Computed values

formula & space group & theory & remark & density of electronic states g(E) within roughly 0.4 eV on either side of the Fermi level [states/eV per atom] \\
\hline
ZrIBr2 & Cmcm & vdW-DF-cx & doubtful: the cells may differ in a second way, such as a distortion that only some of them made, so their differences needn't come from the stated change & 0.709 \\